DFT results

formula	symmetry	functional	average volume per atom [Å³/atom]
LiCa2Ga	Fm-3m	HSE06	26.5
NiO2 (nickel dioxide)	P6_3mc	r2SCAN+rVV10	9.6
CuFeO(OH)2F	P2_1	r2SCAN+rVV10	8.6
La2O2Cl	P4/nmm	r2SCAN+rVV10	22.2